Compound & Space group & System & Method & Remark & Result \\
\hline
Pt2Si & I4/mmm & dilute Sn solute & r²SCAN & it replaces Si; with a chemical potential of -1.88 eV for the replaced atom & heat of solution from its element -0.30 eV \\
D022 TiAl$_3$ & - & single tungsten impurity atom & r²SCAN & it replaces Ti; with a chemical potential of -1.72 eV for the replaced atom & heat of solution from its element -1.03 eV \\
half-Heusler CaAuBi & - & single silicon impurity atom & r²SCAN+rVV10 & it replaces Bi; with a chemical potential of -0.56 eV for the replaced atom & heat of solution from its element 0.02 eV \\
hexagonal Au1 In1 Yb1 & P$\bar{6}$2m & single copper impurity atom & r²SCAN & it replaces Au; with a chemical potential of -1.16 eV for the replaced atom & heat of solution from its element -0.29 eV \\
η-Ta$_2$N$_3$ & - & single indium impurity atom & r²SCAN & it replaces Ta; Another defect let the crystal relax to a form that is 3 meV per atom lower, so the crystal may be unstable, though in a metal so small a gain may come from the sampling of k-points; with a chemical potential of -1.7 eV for the replaced atom & heat of solution from its element 3.15 eV \\
orthorhombic Ru2 Si1 & Pnma & single cobalt impurity atom & r²SCAN & it replaces Ru; with a chemical potential of 0.0 eV for the replaced atom & heat of solution from its element 0.36 eV \\
cubic B6 Co21 Sc2 & Fm$\bar{3}$m & single gallium impurity atom & r²SCAN & it replaces Sc; with a chemical potential of -1.66 eV for the replaced atom & heat of solution from its element -0.50 eV \\
B20 FeSi & - & single cobalt impurity atom & r²SCAN & it replaces Fe; with a chemical potential of -0.26 eV for the replaced atom & heat of solution from its element -0.66 eV \\
cubic Mo & Im$\bar{3}$m & single tantalum impurity atom & r²SCAN & it replaces Mo & heat of solution from its element -0.61 eV; heat of solution at saturation -0.02 eV; change of volume 2.0 Å³ per solute atom; strongest binding with a neighbouring vacancy -0.07 eV \\
cubic Ir1 La1 Si1 & P2$_1$3 & single molybdenum impurity atom & r²SCAN & it replaces Si; with a chemical potential of -1.7 eV for the replaced atom & heat of solution from its element 1.77 eV \\
Fe2Al3Si3 & P21/c & dilute C solute on Si's site & r²SCAN & with a chemical potential of 0.0 eV for the replaced atom & heat of solution from its element 2.49 eV \\
SrIn4 & I4/mmm & dilute Al solute & r²SCAN & it replaces In; with a chemical potential of -0.09 eV for the replaced atom & heat of solution from its element 0.16 eV \\
FeB-type HfSi & - & single yttrium impurity atom & r²SCAN & it replaces Hf; with a chemical potential of -1.71 eV for the replaced atom & heat of solution from its element -1.20 eV \\
rock-salt TiN & Fm-3m & dilute Rh solute & r²SCAN & it replaces Ti; with a chemical potential of -2.86 eV for the replaced atom & heat of solution from its element 3.02 eV \\
hexagonal Rh1 Sm1 Sn1 & P$\bar{6}$2m & single silicon impurity atom & r²SCAN & it replaces Sn; with a chemical potential of -1.19 eV for the replaced atom & heat of solution from its element -1.09 eV \\
tetragonal As2 Cr3 O2 Sr2 & I4/mmm & single aluminum impurity atom & r²SCAN & it replaces Cr; with a chemical potential of -0.24 eV for the replaced atom & heat of solution from its element -1.66 eV \\
cubic Sb3 Tb4 & I$\bar{4}$3d & single tungsten impurity atom & r²SCAN+rVV10 & it replaces Sb; with a chemical potential of -2.51 eV for the replaced atom & heat of solution from its element 2.04 eV \\
Sc8C4N & R-3m & dilute Zn solute & r²SCAN & it replaces C; with a chemical potential of -1.01 eV for the replaced atom & heat of solution from its element 0.47 eV \\
W5Si3 & I4/mcm & dilute Co solute & r²SCAN & it replaces Si; with a chemical potential of -0.47 eV for the replaced atom & heat of solution from its element -0.55 eV \\
Ni2B & I4/mcm & dilute Cu solute & r²SCAN & it replaces Ni; with a chemical potential of -0.31 eV for the replaced atom & heat of solution from its element 0.22 eV \\
tetragonal Bi1 O2 Y2 & I4/mmm & single aluminum impurity atom & r²SCAN & it replaces Y; with a chemical potential of -2.72 eV for the replaced atom & heat of solution from its element -0.04 eV \\
tetragonal Co1 Ni1 Si4 & P4/mmm & single manganese impurity atom & r²SCAN & it replaces Co; with a chemical potential of -1.49 eV for the replaced atom & heat of solution from its element -0.11 eV \\
cubic N1 Zn3 Zr3 & Fd$\bar{3}$m & dilute O atom occupying a N lattice site & r²SCAN & with a chemical potential of -3.9 eV for the replaced atom & heat of solution from its element -5.55 eV \\
Ti$_2$AlC MAX phase & P6$_3$/mmc & single copper impurity atom & r²SCAN & it replaces Al; with a chemical potential of -0.83 eV for the replaced atom & heat of solution from its element 0.69 eV \\